| Formula | Symmetry | System | Method | Result |
|---|---|---|---|---|
| SrZn5Se6 | C2/m, No. 12 | - | r2SCAN meta-GGA | computed VBM–CBM gap 1.34 eV |
| yttrium scandate | Pmn2_1, No. 31 | - | HSE06 hybrid DFT | E_form -3.56 eV/atom |
| TaVNi8 | Pmmm, No. 47 | - | SG4 | density of electronic states g(E) within roughly 0.2 eV on either side of the Fermi level 1.464 states/eV per atom |
| TaNb3N4 | P2_1/m, No. 11 | external pressure of 3 GPa | DFT (PBEsol) | V/N 10.5 Å^3/atom |